Computed values

Crystal & Symmetry & Case & Theory & Remark & Result \\
\hline
amorphous InGaZnO4 of low density (4.75 g/cm³) & - & O atom (bonded to 1 In and 2 Ga; 2.78 Å from the defect) at interstitial H (charge -1; as a hydroxyl; nearest metals Zn at 2.3 Å, In at 2.6 Å, In at 2.7 Å, In at 2.8 Å and Ga at 2.9 Å) & r2SCAN meta-GGA & not checked against measurements; a learned potential made the glass; metals trap two of the electrons, and in HSE06 such forms are almost never as stable as charge +1; includes a lasting rearrangement of the glass; without the cell's charged background, about 0.2 eV higher per unit of positive charge; with the core hole its sign may differ & initial-state O 1s core-level shift (CLS) from the mean O binding energy in the defect-free film 0.38 eV; initial-state O 1s core-level binding energy shift relative to the same atom in the defect-free structure -0.11 eV \\
MoSi$_{2}$ & - & [1-10]-oriented step edge on the (110) face, C11b structure, unreconstructed, one layer high, from the vicinal (1 1 -1) surface with terraces 7.8 Å wide, second lowest-energy edge termination in PBEsol at midway chemical potentials, whose least coordinated atom is Si with 5 neighbours, stoichiometric, for the Mo atom with 8 neighbours within 3.13 Å & DFT (PBEsol) & - & atomic shift from the bulk-truncated position perpendicular to the vicinal plane (positive toward the vacuum) -0.11 Å; mean bond-length relaxation (d − d$_{bulk}$)/d$_{bulk}$ -1.5 %; centre of gravity of the occupied d states referenced to the Fermi energy -2.41 eV \\
Mo(110) (clean surface) & - & reaction HfCl4 → HfCl3* + Cl*, 1.12 nm² surface unit cell & r²SCAN+rVV10 & not checked against measurements; the product is barely a minimum & reaction energy from the separated reactants to the adsorbed products -3.18 eV \\
amorphous SiO$_{2}$ surface bearing 4.1 OH groups per nm² & - & inhibitor layer of tris(dimethylamino)(methyl)silane (bound by SiMe(NMe2)3 + H* → SiC5H15N2* + C2H7N), 1.45 nm² surface unit cell & rev-vdW-DF2//r²SCAN+rVV10 & r2SCAN+rVV10 missed its lab check on layers' densities and losses; one patch of a glass that a learned potential made; the slab has a lower form & saturation uptake per unit area, until sites run out or further molecules gain over 0.7 eV less than the first 1.4 molecules per nm² \\
gas-phase reaction AlH2(tBu) → AlH2 + tBu & - & - & a collision-limit estimate on CCSD(T)//PBE0-D3(BJ) & not checked against measurements & log10 of the upper-bound first-order rate constant (s⁻¹) in the high-pressure limit at 200 °C -13.2; log10 of the upper-bound first-order rate constant (s⁻¹) in the high-pressure limit at 300 °C -7.7; log10 of the upper-bound first-order rate constant (s⁻¹) in the high-pressure limit at 400 °C -3.8 \\
HfO$_{2}$(001) (monoclinic, clean surface) & - & surface O atom (bonded to 2 Hf; 0.3 Å below the surface's top heavy atom; one of 8 alike) & r²SCAN+rVV10 & the surface is metastable, as it has a lower form & smallest bonded O–Hf distance 1.99 Å; d$_{max}$(O–Hf) 2.08 Å \\
amorphous mixed oxide of indium, gallium and zinc in the atomic proportions 1:3:2 & - & O atom (of a hydroxyl; neighbours Ga at 1.86 Å (which has 4 O), In at 2.13 Å (5 O); H at 0.973 Å; 0.97 Å from the defect) at interstitial H (charge +1; as a hydroxyl; nearest metals Ga at 2.3 Å, Zn at 2.7 Å, In at 2.7 Å, Ga at 2.9 Å and In at 2.9 Å) & r²SCAN ΔSCF & a learned potential made the glass; without the cell's charged background, about 0.2 eV higher per unit of positive charge & ΔBE(O 1s) relative to the O mean in the defect-free film 1.92 eV \\
amorphous mixed oxide of indium, gallium and zinc in the atomic proportions 3:2:1 & - & O atom (bonded to 3 In and 1 Ga; 2.97 Å from the defect) at an O vacancy holding one H (charge +1; as H on metal; the missing O was bonded to 3 In and 1 Ga; nearest metals In at 1.9 Å, In at 2.2 Å, In at 2.6 Å, Ga at 2.7 Å and In at 3.8 Å) & r2SCAN meta-GGA & such values missed their lab check; a learned potential made the glass & ¹⁷O quadrupolar coupling constant C_Q 3.35 MHz; asymmetry parameter of the nuclear quadrupole interaction 0.20 \\
H-covered Si(001)-2×1, strained by +1.5% in its plane & - & neutral Ge atom on Si's site, 2.44 nm² cell & rev-vdW-DF2//r²SCAN+rVV10 & r2SCAN+rVV10 missed its lab check & sixth-layer segregation energy, referenced to the ninth layer, negative if favourable 0.00 eV \\
the reaction Ru(acac)2* + H* → Ru(acac)* + Hacac* on Ru(0001) & - & Hacac: acetylacetone (enol), acac: acetylacetonate & harmonic transition-state theory on rev-vdW-DF2 & this method missed its lab check on barriers; the saddle is only one stage's, and another may be higher; DFT didn't follow the whole path & log10 k$_{fwd}$ (s⁻¹ per site, unit coverages) at 200 °C -6.9; log10 k$_{fwd}$ (s⁻¹ per site, unit coverages) at 300 °C -3.0; log10 k$_{fwd}$ (s⁻¹ per site, unit coverages) at 400 °C -0.2; base-10 logarithm of the per-site reverse rate constant in s⁻¹ at 300 °C and unit coverages 2.6 \\
W & Im-3m, cubic & Bi at a substitutional site & LAK + defect scattering theory & spin-orbit coupling would change it & specific residual resistivity (dilute limit) 12.2 μΩ cm per at.% \\
Cl/GaAs(110) with 11.8 Cl atoms nm⁻² adsorbed on the originally clean surface & - & surface unit cell of 1.35 nm² & RPBE//r²SCAN+rVV10 & a rebuilt layer, which a real surface needn't reach; r2SCAN+rVV10 missed its lab check on level shifts & shift of the vacuum level from the unmodified surface, relative to the potential deep in the slab 1.32 eV \\
the gas-phase silylation NbF5 + SiHCl3 → Nb(SiCl3)F4 + HF & - & - & ωB97M-V//ωB97X-D3(BJ) & not checked against measurements & heat of reaction ΔH at 298 K 160.8 kJ/mol; ΔG of reaction at 100 °C and 1 bar 165.6 kJ/mol; ΔG of reaction at 200 °C and 1 bar 167.6 kJ/mol; ΔG of reaction at 300 °C and 1 bar 169.5 kJ/mol; ΔG of reaction at 400 °C and 1 bar 171.5 kJ/mol \\
NbB$_{2}$ & P6/mmm, hexagonal & Co diffusing by the vacancy mechanism, replacing niobium, with a niobium-site vacancy as its partner & RPBE on r²SCAN geometries & not checked against measurements & binding energy of the solute–vacancy pair (positive values mean binding) -0.01 eV \\
gaseous TiHCpCl2 & - & - & ωB97X-D3(BJ) & - & μ 4.17 D \\
V_O in a-In-Zn-O (In:Zn = 1:2) & - & averaged over sites, E$_{F}$ = CBM, ½O$_{2}$ reference & r2SCAN meta-GGA & a learned potential made the glass; not checked against measurements & E$_{f}$ (q = +2) 2.46 eV \\
gas-phase dissociative electron attachment e⁻ + AsEt3 → AsEt2⁻ + C2H5 & - & - & ωB97M-V//ωB97X-D3(BJ) & not checked against measurements & thermodynamic threshold (T = 0 K) 1.83 eV \\
β-Si3N4(0001) with 6.0 NH2 and 6.0 NH per nm² & - & gain peak (mostly the N-H stretch of hydrogen-bonded NH bonded to two Si) in the infrared difference spectrum (after less before, reacting groups only, field normal to the surface, 20 cm-1 line width) of the step Mo(CO)6 → Mo(CO)5* + CO, 1.5 nm² cell & r²SCAN+rVV10 & not checked against measurements; the product may have lower forms & increase in infrared intensity per cell (equivalent single line of the same height) 19 km/mol \\
the reaction C2H2* → 2 CH* on Rh(111) precovered with 4.0 C per nm² & - & 1.01 nm² cell & harmonic transition-state theory on optB88-vdW//rev-vdW-DF2 & the same calculation in rev-vdW-DF2 missed its lab check on clean surfaces' barriers; the barrier may be far too high, as the top wasn't joined to the reactant; any barrier to entering the layer is left out; no saddle, as the path falls straight to the products & base-10 logarithm of the reaction probability per incident gas molecule at 300 °C, if not blocked by the layer 0.0 \\
diamond cubic Si & Fd-3m & S on Si's site next to Sn on Si's site, net spin 0 μB at charge +2 and 1 μB at charge +1 & r2SCAN meta-GGA & this method missed its lab check & E(2+/+) - E$_{VBM}$ 0.29 eV; E$_{CBM}$ - E(2+/+) 0.48 eV \\
Re(0001) with its terrace covered by 3.8 F per nm² & - & etch step *ReF3 + *F → ReF4(g) (the Re is an adatom, and takes F from the terrace), surface unit cell of 1.05 nm² & rev-vdW-DF2//r²SCAN+rVV10 & not checked against measurements; the open-shell product is less sure & reaction energy to the separated products 4.05 eV; energy to desorb the gaseous product from its lowest-energy adsorbed form found 3.84 eV \\
gas-phase dissociative ionization e⁻ + In(OiPr)3 → In(OiPr)2⁺ + OiPr + 2 e⁻ & - & - & B2GP-PLYP-D3(BJ)//ωB97X-D3(BJ) & not checked against measurements & thermodynamic threshold (T = 0 K) 10.03 eV \\
amorphous In-Ga oxide (In:Ga = 3:1) & - & O atom (neighbours In at 2.12 Å (which has 5 O), In at 2.16 Å (5 O), In at 2.27 Å (5 O), In at 2.34 Å (4 O); 3.14 Å from the defect) at an O vacancy holding one H (charge -1; as H on metal; the missing O was bonded to 4 In; nearest metals Ga at 1.6 Å, In at 2.2 Å, In at 2.3 Å, In at 2.6 Å and In at 3.7 Å) & HSE06 ΔSCF on r²SCAN geometries & not checked against measurements; a learned potential made the glass; it may ionize in a larger cell; metals trap two of the electrons, and in HSE06 such forms are almost never as stable as charge +1; without the cell's charged background, about 0.2 eV higher per unit of positive charge & ΔBE(O 1s) relative to the O mean in the defect-free film 0.08 eV \\
anatase TiO2 with 2 Sc for Ti and 1 W for Ti in 16 formula units & - & lowest arrangement found, stress-free, space group C2, the ideal anatase cell's axes a ≤ b, single domain at 0 K and fixed strain & DFT (PBEsol) & the same calculation in r2SCAN+rVV10 missed its lab check; a very soft mode makes the permittivity uncertain along one axis; functionals give different space groups & mean static dielectric constant ε$_{0}$ 95.6; total (electronic + ionic) dielectric constant along a 130; static relative permittivity along the b axis 130; static permittivity parallel to the c axis 26.3 \\
gaseous SiF2Cl & - & name: chlorodifluorosilyl radical & binary-encounter-Bethe (BEB) theory on Hartree-Fock orbitals with an ωB97M-V threshold & not checked against measurements & total electron-impact ionization cross section Q$_{ion}$(10 eV) 0.00917 Å²; total electron-impact ionization cross section Q$_{ion}$(12 eV) 0.164 Å²; total electron-impact ionization cross section Q$_{ion}$(15 eV) 0.562 Å²; total electron-impact ionization cross section Q$_{ion}$(20 eV) 1.71 Å²; total electron-impact ionization cross section Q$_{ion}$(30 eV) 4.00 Å²; total electron-impact ionization cross section Q$_{ion}$(50 eV) 6.19 Å² \\
bond scission in Zr(CH$_{2}$)(CH$_{3}$)* to give Zr(CH$_{3}$)* and CH$_{2}$* on ZrSi$_{2}$(021) with Si termination (axis convention c < a < b) & - & - & rev-vdW-DF2 & the barrier may be too low, as DFT didn't follow the whole path & TS Zr···C distance (bond cleavage) 3.19 Å; magnitude of the imaginary frequency at the transition state in the rigid-slab approximation 38 cm⁻¹; q$_{Bader}$(ads) at the TS -0.10 e; zero-point energy contribution to the forward activation barrier 0.03 eV \\
MgO & Fm-3m & vacancy of Mg next to interstitial H, charge +1, spin 1, about Cs symmetry, nucleus: O with 6 Mg at 2.08 to 2.14 Å, 5.11 Å from the atom with the most spin, mean of 2 alike & HSE06 hybrid DFT & HSE06, which gave the structure, may spread the hole too far & ¹⁷O principal hyperfine coupling constant (smallest in magnitude) 1.72 MHz; principal component of A(¹⁷O) with the second-largest magnitude 1.76 MHz; principal component of A(¹⁷O) with the largest absolute value -6.65 MHz; core-polarisation term of the isotropic ¹⁷O HFCC 2.27 MHz \\
gas-phase ion-pair formation e⁻ + MePO3H2 → CH3PO2OH⁺ (rearranged) + H⁻ + e⁻ & - & parent molecule: methylphosphonic acid & CCSD(T)//ωB97X-D3(BJ) & not checked against measurements & thermodynamic threshold (T = 0 K) 11.91 eV \\
8-formula-unit SrTiO$_{3}$ perovskite supercell with 4 Ba substituted for Sr & - & one quasi-random cell, (001) film clamped to the lattice of LaNiO3, space group P42mc, pseudocubic axes a ≤ b & PBEsol on r²SCAN+rVV10 geometries & not checked against measurements; functionals give different forms of the perovskite cell; for one orientation of the dopants & average Born effective charge of Sr along the a axis 2.58 e; bb component of the Born effective charge tensor averaged over Sr sites 2.58 e; average Born effective charge of Sr along the c axis 2.68 e; average Born effective charge of Ba along the a axis 2.68 e; bb component of the Born effective charge tensor averaged over Ba sites 2.68 e; average Born effective charge of Ba along the c axis 3.00 e \\
amorphous mixed oxide of indium, gallium and zinc in the atomic proportions 10:1:1 & - & O atom (bonded to 2 In and 1 Ga; 2.40 Å from the defect) at interstitial H (charge +1; as a hydroxyl; nearest metals In at 2.6 Å, In at 2.7 Å, In at 2.8 Å, Ga at 3.0 Å and In at 3.2 Å) & HSE06 on r²SCAN geometries & such values missed their lab check; a learned potential made the glass & ¹⁷O quadrupolar coupling constant C_Q 4.97 MHz \\
gaseous WCl5(OH2) & - & name: aquapentachlorotungsten & ωB97X-D3(BJ) & - & Hirshfeld charge q(W) 0.48 e; minimum Hirshfeld atomic charge q(Cl) -0.20 e; most positive Hirshfeld charge on a single Cl atom -0.09 e; Hirshfeld charge on the aqua ligand 0.25 e; Hirshfeld N$_{α}$ − N$_{β}$ for the W atom 0.75; minimum Cl atomic spin population (Hirshfeld) -0.01 \\
barium-doped ZrO$_{2}$ in the polar Pca2_1 phase, Ba on 3.12% of cation sites with compensating V_O on 1.56% of O sites & - & coherent with the (111) plane of the polar phase at +3% biaxial strain, in its own most stable orientation, one SQS supercell (Zr$_{31}$BaO$_{63}$) & DFT-LDA & not checked against measurements & energy relative to the polar o-phase (Pca2_1) film 0.0 meV per formula unit \\